Simulation summary

Q: What does HSE06 hybrid DFT give for Ni5Si(010) (Cmmm, orthorhombic) (film 15.3 angstroms in thickness)?
A: The calculated E_gap is 0.00 eV.

Q: What does r2SCAN meta-GGA give for Al8Cr(001) (I4/mmm, tetragonal) (film 5.9 angstroms in thickness)?
A: The average distance from each atom to its closest neighbor is 2.771 Å, the film thickness (nucleus to nucleus) is 4.048 Å and the minimum interatomic distance is 2.728 Å.

Task: estimate the DFT (PBEsol) result for CoIr3(11-20) (R-3m, rhombohedral) (film 8.0 angstroms in thickness).
Answer: surface formation energy 3.23 J m-2

Task: estimate the MACE-MPA-0 (machine-learned potential) result for FeTi2Ta (Ama2, orthorhombic) (remark: doubtful: it relaxed to a cell whose proportions differ from the given one's by over 8%).
Answer: polycrystalline shear modulus in the Voigt-Reuss-Hill approximation 34.05 GPa, E_Hill 93.93 GPa, highest Γ-point phonon frequency of the simulation cell 232.1 cm-1, mixing enthalpy with respect to Pm-3n Ta3Fe and Pm-3n Ti3Fe -1.972 meV atom⁻¹, isotropic Poisson ratio (VRH) 0.380 and isotropic aggregate VP 4.410 km/s

Q: What does BEEF-vdW give for Sc7Ge2Te2 (Imm2)?
A: The DOS within ~0.4 eV of EF is 1.031 states/eV per atom.

Q: What does r2SCAN meta-GGA give for a neutral Y vacancy defect (VY) (next to 1 Ge and 6 Pd) in Pd3Y4Ge (Pmm2, orthorhombic) (supercell of 32 atoms)?
A: The DOS within ~0.4 eV of EF is 0.549 states/eV per atom.

Task: estimate the HSE06 hybrid DFT result for a substitutional S impurity at the Br site (SBr) (site 2 of 2) in Cs4HClBr2 (P2/m, monoclinic) (on 1 of 8 sublattice sites).
Answer: calculated max. energy gap near EF 3.082 eV, calculated electronic gap between occupied and empty levels 1.052 eV and total spin magnetic moment of the cell 1 Bohr magnetons

Task: estimate the PET-OMAD-S (machine-learned potential) result for a neutral Mo vacancy defect (VMo) (next to 8 Nb) in Mo5Nb4 (P-3m1, trigonal) (36-atom cell, Nb-rich growth conditions).
Answer: E_f 2.56 eV

Task: estimate the r2SCAN meta-GGA result for Ni6PdMn (P-6m2, hexagonal).
Answer: a-axis lattice constant 5.086 Å, c-axis length 4.124 Å, volumetric mass density 9.230 g/cc, average distance from each atom to its closest neighbor 2.494 Å and average nearest-neighbor distance around Ni (CN = 12) 2.534 Å

Task: estimate the DFT (PBEsol) result for TaSi2C3(110) (Cmc21, orthorhombic) (film 14.7 angstroms in thickness).
Answer: surface formation energy 2.51 J m-2

Q: What does r2SCAN meta-GGA give for a substitutional Cu impurity at the Co site (CuCo) in CoRh2W (Amm2, orthorhombic) (on 1 of 8 sublattice sites)?
A: The DOS within ~0.4 eV of EF is 0.580 states/eV per atom, the electron spin polarization in an energy window around EF is -2.41 %, the total spin magnetic moment of the cell is 8.769 Bohr magnetons and the largest atomic spin magnetic moment is 1.549 Bohr magnetons.

Task: estimate the BEEF-vdW result for ZnAu11Ba (C2/m, monoclinic) (remark: doubtful: it includes the strain energy of another functional's geometry).
Answer: ΔHf -0.22 eV per atom

Q: What does DFT-LDA give for NiTeS2(11-20) (R-3m, rhombohedral) (film 6.8 angstroms in thickness)?
A: The calculated E_gap is 0.00 eV.

Q: What does DD-r2SCANH give for a substitutional Ir impurity at the Zr site (IrZr) in zircon-type ZrSiO4 (on 1 of 6 sublattice sites)?
A: The calculated electronic gap between occupied and empty levels is 3.343 eV, the total spin magnetic moment of the cell is 1 Bohr magnetons and the largest atomic spin magnetic moment is 0.725 Bohr magnetons.

Task: estimate the DFT (PBEsol) result for PbMgS2(11-20) (R-3m, rhombohedral) (film 5.8 angstroms in thickness).
Answer: calculated E_gap 0.28 eV

Task: estimate the r2SCAN+D3(BJ)-ATM+SOC result for ordered NaIn0.5Ga0.5Se2 (I-4, tetragonal).
Answer: hole effective mass mh* harmonically averaged over directions 0.544 m₀